[r²SCAN+rVV10] alpha-cristobalite SiO2 (101) surface, single silanol coverage 4.9 /nm², reaction O-H* + SbBr3 → O-SbBr2* + HBr (first ligand exchange), 1.63 nm² cell: zero-point correction to the activation barrier (from the adsorbed state) = -0.14 eV, zero-point correction to the transition-state energy (relative to the separated reactants) = -0.14 eV, zero-point correction to the adsorption energy before reaction = 0.01 eV, zero-point correction to the reaction energy (from the separated reactants to the separated products) = -0.13 eV
[r²SCAN+rVV10] amorphous HfO2 surface with an F coverage of 6.7 nm⁻², etch step *HfF4 + HCl(g) → *HfF4-Cl + H (on 1 O), where Cl is shared with Hf (HCl splitting its H-Cl bond), at a site where one Hf atom starts bonded to O at 1.96, O at 2.03, O at 2.03, F at 2.16, F at 2.18, F at 2.25, F at 2.43 Å, 1.19 nm² cell (remark: one patch of a glass that a learned potential made; one site of one small amorphous model; the saddle covers only a later part of the step; the saddle may be that of another motion; the surface is metastable, as it has a lower form): zero-point correction to the activation barrier (from the start of the path) = -0.01 eV, zero-point correction to the transition-state energy (relative to the separated reactants) = 0.15 eV
[r²SCAN+rVV10] β-Si3N4(0001) with a mixed termination of 6.0 NH2 nm⁻² and 6.0 NH nm⁻², etch step (*N)2Si(OH)2 + HF(g) → (*N)SiF(OH)2 + *NH (HF breaking the Si-N back bond; once the site has reacted with 1 H2O; the site also has a dative bond to *NH2), 1.50 nm² cell: zero-point correction to the activation barrier (from the adsorbed state) = -0.09 eV, zero-point correction to the transition-state energy (relative to the separated reactants) = -0.01 eV, zero-point correction to the adsorption energy before reaction = 0.08 eV
[r²SCAN+rVV10] LaF3 surface with (0001) orientation, ligand transfer F* + BCl3 → Cl* + BFCl2, which hands Cl to a top La atom (originally bonded to 9 F; already with 2 Cl in place of as many F), 1.33 nm² cell (remark: other bonds change too; the saddle may be that of another motion): zero-point correction to the activation barrier (from the adsorbed state) = 0.00 eV, zero-point correction to the transition-state energy (relative to the separated reactants) = 0.04 eV